Calculated properties

TlAg2PdBr8 (space group P2/m, No. 10) by HSE06 → calculated E_g (one spin channel) 0.59 eV
Rb3Li2YF9 (space group P-3m1, No. 164) by HSE06 → calculated E_g (one spin channel) 9.71 eV